Simulation summary

RuCoNiAl (100) (No. 119), 5.4 Å thick film by GGA-PBEsol → work function 4.8 eV
HfNiAl (P-62m), (10-10) surface, 5.9 Å film by GGA-PBEsol → work function 4.0 eV